First-principles data

Formula & Space group & Case & Theory & Remark & Result \\
\hline
GeSi₅ & P3̄m1 & - & PBEsol & without LO-TO splitting & top optical phonon 495 cm-1 \\
TiW₃Al₂C₂ & P6̄m2 & - & PBE & - & density of states within about 0.4 eV of the Fermi level 0.530 states/eV per atom \\
MgSnZn₄O₆ & P3m1 & - & HSE06@PBE & - & theoretical band gap 0.72 eV \\
HfSn3O8 & I-42m & at 7.5 GPa & r²SCAN+rVV10 & - & theoretical band gap 2.70 eV \\